CaF2 (Fm-3m), V migration by the interstitial mechanism, path: the lowest for long-range travel, charge +2 by DFT-HSE06 (remark: depends on the cell's size; the supercell may bias an open shell's anisotropy; not checked against measurements) -> lowest slope of migration energy vs. tensile biaxial strain in the (001) plane among hop orientations -134 meV/%, dE_m/dε for in-plane biaxial strain, (001) plane (ε > 0 in tension, max. over orientations) -59 meV/%, min. dE_m/dε over orientations (uniaxial stress ∥ [110], tensile ε > 0) -125 meV/%, (∂Em/∂ε)_max over orientations, uniaxial stress along [110], tension positive 63 meV/%
rutile GeO2 (P42/mnm), Fe migration by the interstitial mechanism, path: the lowest for long-range travel along one line, charge +2 by DFT-r2SCAN (remark: a change of spin could lower the barrier; the supercell may bias an open shell's anisotropy; not checked against measurements) -> ∂Em/∂ε_biax in the (001) plane, tensile strain positive -92 meV/%, strain derivative of the migration barrier for uniaxial stress along [100] (tensile strain positive) -24 meV/%